Compound  Space group  Method  Mean atomic volume [Å³ per atom]
Co4Rh  I4/m, no. 87  r²SCAN  11.6